{"formula": "amorphous SiO2 with 4.1 OH per 100 Å² of surface", "case": "reaction O-H* + MoCp2H2 → O-MoH(C5H5)2* + H2 (MoCp2H2 = bis(cyclopentadienyl)dihydridomolybdenum), 1.45 nm² surface unit cell", "xc": "rev-vdW-DF2//r2SCAN+rVV10", "remark": "r2SCAN+rVV10 missed its lab check on barriers; a higher saddle may lie on the way; one patch of a glass that a learned potential made; the adsorbed and transition states count from slightly different forms of the surface; the reference surface relaxed to a lower form; the slab has a lower form; the surface rearranged as it relaxed", "activation barrier from the adsorbed state [eV]": 1.37}
{"formula": "H:Si(100)-2×1 with both atoms of every dimer singly terminated", "case": "reaction Si-H* + Si2H6 → Si-SiH3* + SiH4 (ligand exchange on a hydrogen-ended surface), 1.18 nm² surface cell", "xc": "HSE06-D3(BJ)//r2SCAN+rVV10", "remark": "not checked against measurements", "activation energy from the adsorbed state [eV]": 2.25, "ΔE‡ relative to separated reactants [eV]": 1.71, "reverse activation barrier E_a,r with respect to the adsorbed products [eV]": 2.33, "overall energy barrier including desorption (largest rise from any state to a subsequent one) [eV]": 2.25}